DFT results

| crystal | case | functional | remark | final-state energy relative to the isolated neutral passivated site and gas-phase NH3 [eV] |
|---|---|---|---|---|
| Si dangling bond back-bonded to three Si atoms near the HfO2/Si(001) interface | 0.7 Å into the Si from interface 2, the lower (001) face of Si against HfO2, total charge 0, reaction: Si-H + NH3 → Si-NH2 + H2 | r2SCAN | one path at one site in one model; an end point may not be fully relaxed; the products have a lower arrangement; not checked against measurements | -0.57 |